Calculated properties

| Compound | Method | Remark | Result |
|---|---|---|---|
| amorphous Sn₁₁Ge₅₀S₃₉ (at.%) | r²SCAN with HSE06's shift | a learned potential made the glass; this method failed a lab check: Tauc gap, between like materials | computed Tauc optical gap 0.788 eV |
| amorphous Ge₃₈As₂₉Se₃₃ (at.%) | r²SCAN with HSE06's shift | a learned potential made the glass; this method failed a lab check: Tauc gap, between like materials | computed Tauc optical gap 0.803 eV |
| amorphous (HfO₂)₀.₆₁₇(SrO)₀.₃₁₉(Al₂O₃)₀.₀₆₄ | r²SCAN with HSE06's shift | a learned potential made the glass | computed Tauc optical gap 5.52 eV; refractive index at a wavelength of 633 nm 1.919 |
| amorphous Zr64Si36 oxide | r²SCAN with HSE06's shift | a learned potential made the glass | computed Tauc optical gap 5.36 eV; refractive index at a wavelength of 633 nm 1.948 |
| amorphous (HfO₂)₀.₃₂₄(La₂O₃)₀.₁₅₆(SiO₂)₀.₂₈₉(ZrO₂)₀.₂₃₁ | r²SCAN with HSE06's shift | a learned potential made the glass | computed Tauc optical gap 5.61 eV; refractive index at a wavelength of 633 nm 1.955 |
| a-Zr0.7Si0.2Al0.1O1.95 | r²SCAN with HSE06's shift | a learned potential made the glass | computed Tauc optical gap 5.31 eV; refractive index at a wavelength of 633 nm 2.012 |
| amorphous (HfO₂)₀.₄₆₄(SiO₂)₀.₃₇₁(MgO)₀.₁₃₄(Al₂O₃)₀.₀₃₁ | r²SCAN with HSE06's shift | a learned potential made the glass | computed Tauc optical gap 5.92 eV; refractive index at a wavelength of 633 nm 1.831 |
| amorphous (SiO₂)₀.₈₁₇(CaO)₀.₁₃₆(P₂O₅)₀.₀₄₇ | r²SCAN with HSE06's shift | a learned potential made the glass | computed Tauc optical gap 7.25 eV; refractive index at a wavelength of 633 nm 1.512 |
| amorphous Ge₃₃Te₃₅Se₃₂ (at.%) | r²SCAN with HSE06's shift | a learned potential made the glass; this method failed a lab check: Tauc gap, between like materials | computed Tauc optical gap 0.793 eV |
| amorphous Ge77Ga23 oxide | r²SCAN with HSE06's shift | a learned potential made the glass | computed Tauc optical gap 4.14 eV; refractive index at a wavelength of 633 nm 1.707 |
| amorphous Al₀.₆₃La₀.₃₇O₀.₈₇₉N₀.₄₁₄ | r²SCAN with HSE06's shift | a learned potential made the glass | computed Tauc optical gap 3.90 eV; refractive index at a wavelength of 633 nm 2.028 |
| amorphous Sn71Ga18W11 oxide | r²SCAN with HSE06's shift | a learned potential made the glass | computed Tauc optical gap 3.01 eV; refractive index at a wavelength of 633 nm 2.056 |
| amorphous Ta63Si24Ti13 oxide | r²SCAN with HSE06's shift | a learned potential made the glass | computed Tauc optical gap 4.51 eV; refractive index at a wavelength of 633 nm 1.980 |
| amorphous Si₅₀Sb₁₁Te₂₀Se₁₉ (at.%) | r²SCAN with HSE06's shift | a learned potential made the glass; this method failed a lab check: Tauc gap, between like materials | computed Tauc optical gap 1.17 eV |
| amorphous (HfO₂)₀.₆(ZrO₂)₀.₂₅(SiO₂)₀.₁₅ | r²SCAN with HSE06's shift | a learned potential made the glass | computed Tauc optical gap 5.37 eV; refractive index at a wavelength of 633 nm 2.049 |
| amorphous Ge₄₀Te₅₃S₇ (at.%) | r²SCAN with HSE06's shift | a learned potential made the glass; this method failed a lab check: Tauc gap, between like materials | computed Tauc optical gap 0.455 eV |